DFT results

bare (101) surface of anatase TiO2, surface O atom (bonded to 2 Ti, and to In of the adsorbate; level with the adsorbate-free surface's top heavy atom) beside intact adsorbed InMe3, coverage 0.86 × 10¹⁴ cm⁻²; r2SCAN+rVV10; minimum O–Ti bond length: 1.86 Å; O-Ti bond length (max): 1.90 Å; interatomic distance of the O-In bond (substrate to adsorbate): 2.35 Å